DFT results

r2SCAN+rVV10 shifted to the HSE06 gap predicts that C10H6CuN6O8 (P-1) has a refractive index at long wavelengths of 1.73, an electronic permittivity of 3.00, a refractive index at 589 nm of 1.76, a birefringence at long wavelengths of 0.276, a birefringence at 589 nm of 0.296 and a Abbe number of 31.
r2SCAN meta-GGA predicts that PbPt(PO4)2 (C2/m) has a mean Bader basin volume (Pb) of 21.9 Å³, a mean Bader basin volume (Pt) of 12.0 Å³, a mean Bader basin volume (P) of 2.9 Å³ and a mean Bader basin volume (O) of 14.3 Å³.
r2SCAN meta-GGA gives Cu3OsCl8 (C222) a sizes of spin moments (with spin-orbit coupling, Cu) of 0.36 μB, a sizes of spin moments (with spin-orbit coupling, Os) of 0.78 μB and a net spin moment (with spin-orbit coupling) of 2.87 μB per formula unit.
r2SCAN meta-GGA predicts that Y4ZnC2Bi (P-6m2) has a states at Fermi level with spin-orbit coupling of 0.28 per eV per atom.
r2SCAN meta-GGA gives Zr2Ti3Si4 (P21/c) a mean interband ε2 from 800 to 2500 nm of 29.
r2SCAN meta-GGA gives intermetallic Y5Mg (P4/mmm) (remark: metallic, and in good metals electrons carry most of the heat) a bulk over shear modulus of 1.55, a longitudinal sound speed of 4.28 km/s, a transverse sound speed of 2.52 km/s, a mean sound speed of 2.79 km/s, a Debye temperature of 263 K and a minimum lattice thermal conductivity of 0.52 W/(m K).
r2SCAN+U predicts that Mn2ScO4 (manganese scandium oxide) (Imma) has an electron density of states mass of 3.1 m_e, an effective density of conduction states at 300 K of 1.4e+20 per cm³, a distance to the next conduction band of its spin of 2.12 eV, a hole mass of 3.6 m_e, a hole density of states mass of 6.1 m_e and an effective density of valence states at 300 K of 3.7e+20 per cm³.
r2SCAN meta-GGA gives intermetallic Cu2Ag7 (I4/mmm) a field gradient Vzz (Cu) of 0.26 ×10²¹ V/m², a field gradient's asymmetry (Cu) of 0.00, a quadrupole coupling size (Cu) of 1.41 MHz and a highest NQR line (Cu) of 0.703 MHz.
r2SCAN meta-GGA gives K3Y2TiS6 (potassium yttrium titanium sulfide) (C2/m) a mean electron mass of 2.20 electron masses.
r2SCAN + spin-orbit coupling gives C10H9BrRu (P21/m) a valence spin splitting of 0.00 meV, a valence spin splitting coefficient α of 0.00 eV Å, a conduction spin splitting of 0.00 meV and a conduction spin splitting coefficient α of 0.00 eV Å.
r2SCAN meta-GGA gives CaRh6Bi4 (P-6m2) a colour CIELAB (L*) of 78, a colour CIELAB (a*) of -1, a colour CIELAB (b*) of 5 and a colour CIELAB (C*) of 5.
r2SCAN+U predicts that Tl2U3SbO12 (C2/m) has a mean Bader charge (Tl) of 0.83 e, a mean Bader charge (U) of 3.02 e, a mean Bader charge (Sb) of 3.11 e and a mean Bader charge (O) of -1.15 e.
r2SCAN+rVV10 gives YAgBi2S5 (Cmc21) a hole mass (along a) of 0.55 m_e, a hole mass (along c) of 0.88 m_e and a hole mass (along b) of 13 m_e.
r2SCAN meta-GGA predicts that intermetallic Rh3PdSn4 (Pm) has a colour CIELAB (L*) of 78, a colour CIELAB (a*) of 0.00, a colour CIELAB (b*) of 6 and a colour CIELAB (C*) of 6.
r2SCAN meta-GGA predicts that intermetallic Y4Cu5Zn3 (Pm) has a mean Bader charge (Y) of 1.62 e, a mean Bader charge (Cu) of -0.91 e and a mean Bader charge (Zn) of -0.64 e.
r2SCAN meta-GGA gives Rb3AgF6 (rubidium silver fluoride) (P21/c) a volume of 19.6 Å³ per atom.